Calculated properties

r2SCAN gives the (100) surface of Zn2Cr3O8 in C2/m (9.5 Å film) a mean distance to the nearest neighbour of 1.844 Å, a distance between the film's outermost nuclei of 7.545 Å and a shortest distance between two atoms of 1.809 Å.
r2SCAN predicts that a (11-20)-oriented SrPdP surface in P6_3/mmc, #194 (film 8.2 angstroms in thickness) has a mean distance to the nearest neighbour of 2.592 Å, a distance between the film's outermost nuclei of 6.192 Å and a shortest distance between two atoms of 2.317 Å.
r2SCAN predicts that a (110)-oriented PdCuZnAl surface in F-43m, #216 (film 6.3 angstroms in thickness) has a mean distance to the nearest neighbour of 2.554 Å, a distance between the film's outermost nuclei of 4.441 Å and a shortest distance between two atoms of 2.516 Å.
r2SCAN gives a (100)-oriented LaRuIrP2 surface in P4/nmm, #129 (film 4.2 angstroms in thickness) a mean distance to the nearest neighbour of 2.456 Å, a distance between the film's outermost nuclei of 2.412 Å and a shortest distance between two atoms of 2.276 Å.